[DFT (r2SCAN)] Mn2NiCuSb2 [R3m]: net magnetic moment μ = 1.5 Bohr magnetons per atom
[vdW-DF-cx] Co4InBi [P-6m2], at 6 GPa: net magnetic moment μ = 0.4 Bohr magnetons per atom
[DFT (PBE)] Mn3Pt5SnSb [R-3m]: net magnetic moment μ = 1.3 Bohr magnetons per atom
[AM05] Cu2ZnSnO4 [P-3m1]: net magnetic moment μ = 0.0 Bohr magnetons per atom
[DFT (r2SCAN)] Ba2BiVO6 [P4/mmm]: net magnetic moment μ = 0.1 Bohr magnetons per atom
[DFT (PBEsol)] MnCoPtNi [Pmmm], -1.5% biaxial strain in the (100) plane (remark: doubtful): net magnetic moment μ = 1.1 Bohr magnetons per atom
[DFT (PBE)] Mn2HgSn [Pmmm] (remark: not the ground state): net magnetic moment μ = 1.7 Bohr magnetons per atom
[DFT (PBEsol)] HfCrN2 [P-6m2], on the lattice of HfTiN2: net magnetic moment μ = 0.4 Bohr magnetons per atom
[DFT (PBEsol)] MnFeGe [P63/mmc], +2.25% shear strain between [1-100] and [0001]: net magnetic moment μ = 0.9 Bohr magnetons per atom
[DFT (PBEsol)] titanium diselenide [Fm-3m], at 2 GPa: net magnetic moment μ = 0.1 Bohr magnetons per atom
[rev-vdW-DF2] PtSnV2Se8 [P3m1]: net magnetic moment μ = 0.2 Bohr magnetons per atom
[PBE+U] Gd5Co6In11 [Cmmm]: net magnetic moment μ = 1.5 Bohr magnetons per atom